{"formula": "Bi1 Ca1 Cl1 O2", "sg": "P2_1/m", "case": "calcium vacancy (V_Ca) diffusion, ion charge: 2, path: the easiest", "xc": "r2SCAN on a learned potential's paths", "migration barrier [eV]": 1.39}
{"formula": "Si (silicon)", "sg": "Fd-3m", "case": "interstitial titanium (Ti_i) diffusion, diamond-cubic, q=0, unpaired electrons: 2", "xc": "r²SCAN", "migration barrier (in all three dimensions) [eV]": 1.86}
{"formula": "SiC (silicon carbide)", "case": "vacancy-mediated sulfur diffusion on the silicon sublattice, 3C, q=+1, unpaired electrons: 1", "xc": "RPA+ on r2SCAN's orbitals", "remark": "r2SCAN's gap at that k-point is only 0.49 eV in one structure, and the RPA is unsure at small gaps; The program warned of lost_moment; this method missed its lab check", "migration barrier (in all three dimensions) [eV]": 6.13}
{"formula": "Al2O3 (alumina)", "case": "interstitial tungsten (W_i) diffusion, corundum, q=+2, unpaired electrons: 2", "xc": "RPA+ on r2SCAN's orbitals", "remark": "1 of the search's elastic bands or relaxations gave no result, which could hide a lower path; this method missed its lab check", "migration barrier (along [0 0 1]) [eV]": 4.00}
{"formula": "WSe2", "case": "Na migration by the interstitial mechanism, bulk 2H, charge +1", "xc": "HSE06", "remark": "r2SCAN's barrier changed by -0.11 eV from the smaller supercell to the larger, so it may not be converged in the cell's size; this method missed its lab check", "migration barrier (within the (0 0 1) plane) [eV]": 1.10}
{"formula": "ZrO2", "sg": "P21/c", "case": "H migration by the interstitial mechanism, monoclinic, charge -1", "xc": "HSE06", "migration barrier (within the (1 0 0) plane) [eV]": 1.50}
{"formula": "GaAs (gallium arsenide)", "case": "interstitial nitrogen (N_i) diffusion, zinc-blende, q=0, unpaired electrons: 1", "xc": "CCSD(T) embedded in RPA+", "remark": "The program warned of gap_may_close and lost_moment; The region's orbitals weren't clearly set apart from the rest in both structures, so the two regions may not be alike; The program warned of embedding_orbital_count_uncertain, gap_may_close and lost_moment", "migration barrier (in all three dimensions) [eV]": 1.22}
{"formula": "KI", "case": "I migration by the vacancy mechanism, rock-salt, charge +1", "xc": "r²SCAN", "migration barrier (one hop, over the shortest distance, 5.02 Å) [eV]": 0.67}
{"formula": "ZnTe (zinc telluride)", "case": "interstitial oxygen (O_i) diffusion, zinc-blende, q=0", "xc": "RPA+ on HSE06's orbitals", "remark": "this method missed its lab check", "migration barrier (in all three dimensions) [eV]": 0.97}
{"formula": "SrTiO3 (strontium titanate)", "case": "interstitial germanium (Ge_i) diffusion, tetragonal, q=+4", "xc": "HSE06", "remark": "r2SCAN's value in the smaller cell, where this and the later corrections are taken, differs from the larger cell's by 0.22 eV; this method missed its lab check", "migration barrier (in all three dimensions) [eV]": 0.89}
{"formula": "Ge3 Ni1 Y1", "sg": "Cmmm", "case": "interstitial germanium (Ge_i) diffusion, path: the easiest", "xc": "r2SCAN on a learned potential's paths", "migration barrier [eV]": 0.43}
{"formula": "ZnSe (zinc selenide)", "sg": "F-43m", "case": "vacancy-mediated indium diffusion on the zinc sublattice, zinc-blende, q=-1", "xc": "HSE06", "migration barrier (in all three dimensions) [eV]": 1.38, "top of the highest hop in which the guest moves [eV]": 1.12}
{"formula": "La1 Mg2 Ni9", "sg": "R-3m", "case": "interstitial nickel (Ni_i) diffusion, path: the easiest", "xc": "r2SCAN on a learned potential's paths", "migration barrier [eV]": 0.79}
{"formula": "GeO2 (germanium dioxide)", "sg": "P4_2/mnm", "case": "interstitial gold (Au_i) diffusion, rutile, q=+3", "xc": "r²SCAN", "migration barrier (along [0 0 1]) [eV]": 0.73, "upper bound on the migration barrier (in all three dimensions) [eV]": 1.57}
{"formula": "YSi2", "sg": "P6/mmm", "case": "Si migration by the vacancy mechanism, path: the easiest", "xc": "r2SCAN on a learned potential's paths", "migration barrier [eV]": 0.25}
{"formula": "Y2O3 (yttrium oxide)", "sg": "Ia-3", "case": "interstitial germanium (Ge_i) diffusion, bixbyite, q=+4", "xc": "r²SCAN", "migration barrier (in all three dimensions) [eV]": 1.98}
{"formula": "GaP", "case": "Al migration by the interstitial mechanism, zinc-blende, charge +1", "xc": "r²SCAN", "migration barrier (in all three dimensions) [eV]": 1.33}
{"formula": "AlN (aluminum nitride)", "case": "interstitial sodium (Na_i) diffusion, wurtzite, q=+1", "xc": "RPA+ on r2SCAN's orbitals", "remark": "r2SCAN's barrier changed by +0.40 eV from the smaller supercell to the larger, so it may not be converged in the cell's size; this method missed its lab check", "migration barrier (within the (0 0 1) plane) [eV]": 1.58}
{"formula": "AlAs (aluminum arsenide)", "sg": "F-43m", "case": "vacancy-mediated lanthanum diffusion on the aluminum sublattice, zinc-blende, q=-3", "xc": "r²SCAN", "migration barrier (in all three dimensions) [eV]": 2.49}
{"formula": "HfZrO4", "case": "Fe migration by the interstitial mechanism, ordered ferroelectric, charge 0, unpaired electrons: 2", "xc": "HSE06", "remark": "this method missed its lab check", "migration barrier (along [1 0 0]) [eV]": 1.73}
{"formula": "HfO2 (hafnium oxide)", "case": "vacancy-mediated sulfur diffusion on the oxygen sublattice, polar orthorhombic, q=+2", "xc": "r²SCAN", "remark": "this method missed its lab check", "migration barrier (along [0 0 1]) [eV]": 1.59}
{"formula": "C", "case": "Hf migration by the interstitial mechanism, diamond-cubic, charge +1, unpaired electrons: 1", "xc": "RPA+ on HSE06's orbitals", "remark": "In r2SCAN a form with the displaced host atom further from the guest, or the host further rearranged, lies up to 1.2 eV below the lowest compact form; The program warned of lost_moment", "migration barrier (in all three dimensions) [eV]": 2.55}
{"formula": "In2O3 (indium oxide)", "case": "interstitial vanadium diffusion, bixbyite, q=+3, unpaired electrons: 2", "xc": "HSE06", "remark": "this method missed its lab check", "migration barrier (in all three dimensions) [eV]": 1.62}
{"formula": "Cu3 Ni1", "sg": "Pm-3m", "case": "interstitial copper (Cu_i) diffusion, path: the easiest", "xc": "r2SCAN on a learned potential's paths", "migration barrier [eV]": 0.19}